Calculated properties

harmonic transition-state theory on r2SCAN+rVV10//rev-vdW-DF2 gives Ru(C6H6)(a) → Ru(a) + C6H6(a) on the (10-11) face of ruthenium (remark: the same calculation in rev-vdW-DF2 missed its lab check on barriers; an earlier saddle may be higher) a base-10 logarithm of the forward reaction rate constant in s⁻¹ at 200 °C of 10.2, a base-10 logarithm of the forward reaction rate constant in s⁻¹ at 300 °C of 10.7, a base-10 logarithm of the forward reaction rate constant in s⁻¹ at 400 °C of 11.1 and a log10(k_rev/s⁻¹) at 300 °C, per site at unit coverages of 7.4.